Computed values

Formula  Symmetry  Case  Method  Remark  Result
amorphous Ga-Zn oxide (Ga:Zn = 1:5)  -  O atom (bonded to 4 Zn at 1.92 to 2.03 Å), defect-free, quenched sample 3  r2SCAN  such values missed their lab check; a learned potential made the glass  C_Q(¹⁷O) 1.66 MHz; electric field gradient asymmetry parameter 0.65
CH₃C(C)(CH₂)NH₂* → CH₃C(CH₂)NH₂* + C* on Pt(111)  -  -  r2SCAN+rVV10//rev-vdW-DF2  the same calculation in rev-vdW-DF2 missed its lab check  intrinsic activation energy of the surface step, from the adsorbed reactant 0.68 eV
shorted metal-ferroelectric-metal structure of Pca2_1 ZrO₂(001) with Mo(110) as top and bottom electrodes  -  8 cation planes thick, bcc Mo strained to fit the film, abrupt single-domain model, polarization counted from cubic fluorite, with 1 O added for each outermost cation at its top interface, polarized toward the top interface, at the interface that the polarization points toward  r2SCAN+rVV10  not checked against measurements  areal density of O(film)–Mo(electrode) contacts 31.3 per nm²; shortest O(film)–Mo(electrode) distance 2.05 Å; mean separation of film O and electrode Mo atoms in contact across the interface 2.20 Å; areal density of Zr(film)–Mo(electrode) contacts 27.5 per nm²; shortest Zr(film)–Mo(electrode) distance 2.94 Å; mean separation of film Zr and electrode Mo atoms in contact across the interface 3.39 Å
amorphous In2O3  -  reaction In-O + NH3 → In-NH2 + H-O of one molecule with one In-O bond, at one 2.24 Å bond picked as typical, with the attacked In bonded to 6 O, and the leaving O to 4 In at angles of 99°, 100° and 103° to the bond, with the molecule beside it, before it reacts  r2SCAN+rVV10  a learned potential made the glass; other bonds change too  Bader atomic charge Q of the attacked indium centre 1.90 e; Bader charge q(O) of the leaving atom -1.26 e; q_Bader(N of the molecule) -1.38 e; Bader charge on the transferred H atom 0.51 e
strontium- and germanium-codoped wurtzite AlN, with 25% and 25% of cation sites occupied, respectively  -  stress-free, one quasi-random Al24Sr12Ge12N48 cell, single domain  PBEsol  not checked against measurements  piezoelectric coefficient e33 0.86 C m⁻²; piezoelectric coefficient e31 -0.36 C m⁻²; piezoelectric coefficient e15 -0.26 C m⁻²; effective e31 of a clamped film -0.67 C m⁻²
MgO  Fm-3m  B on Mg's site next to Ti on Mg's site, charge +2, spin 1/2, about C1 symmetry, nucleus: O with 1 Ti at 2.09 Å and 5 Mg at 2.11 to 2.12 Å, 2.09 Å from the atom with the most spin  r2SCAN on HSE06 geometries  -  nuclear quadrupole coupling constant of ¹⁷O 0.85 MHz; site spin magnetisation (Voronoi-cell integration) 0.030 electrons
gaseous ScH(NEtMe)2⁺  -  doublet, rearranged, cation of: bis(ethylmethylamido)hydridoscandium  ωB97X-D3(BJ)  -  ZPE 6.130 eV
In-Ga-O in the amorphous phase (In:Ga at. ratio 2:1)  -  Ga atom (bonded to 4 O; 2.38 Å from the defect) at an O vacancy holding two H (charge +2; as one H on metal and a hydroxyl; the missing O was bonded to 4 In; nearest metals In at 2.1 Å, In at 2.2 Å, In at 2.5 Å, In at 2.6 Å and Ga at 3.6 Å)  LAK on r2SCAN geometries  such values missed their lab check; a learned potential made the glass  ⁷¹Ga quadrupolar coupling constant C_Q 21.0 MHz
polar orthorhombic (Pca21) Hf0.5Zr0.5O2 with Mg on 3.12% of the cation sites and Ta on 6.25% of the cation sites  -  stress-free, one quasi-random Zr15Hf14Ta2MgO64 cell  r2SCAN+rVV10  -  effective coordination number of Ta 6.6; mean bond length at Ta sites 2.045 Å; effective coordination number of Hf 6.8; mean bond length at Hf sites 2.130 Å; effective coordination number of Zr 6.7; mean bond length at Zr sites 2.142 Å
zinc-blende GaAs  F-43m  Be on Ga's site next to a vacancy of Ga, charge -1, Cs symmetry  HSE06 at r2SCAN's lattice  the ground state's spin is unsure  mean bond length d_Be–As from the defect Be to its 4 nearest As atoms (64-atom host supercell, 1×1×1 k-mesh) 2.281 Å
(001)-(2×1) surface of Ge, clean away from the reaction site  -  reaction CH3* → CH2* + H* (decomposition of an adsorbed fragment; the group's H moves to a surface Ge atom that is three or more bonds from its site) at the two atoms of one dimer (Ge-CH3 and Ge-H), 2.56 nm² cell  RPBE//r2SCAN+rVV10  r2SCAN+rVV10 missed its lab check on barriers; a lower path may exist; may be too high, as neighbouring dimers tilt alike at a saddle; other bonds change too  ΔE‡_rev 1.78 eV
wurtzite GaN  P6₃mc  Mg(Ga)-Fᵢ, charge -1, spin 1/2, about Cs symmetry, nucleus: Ga with 4 N at 1.95 to 1.96 Å, 1.95 Å from the atom with the most spin, mean of 2 alike  r2SCAN on HSE06 geometries  the isotropic part lacks core polarization; in a test radical the isotropic part was over 25% off the all-electron value  gallium-69 contact hyperfine constant -75.3 MHz; Ga-69 dipolar hyperfine constant A_dip (A∥ = A_iso + 2A_dip) -2.30 MHz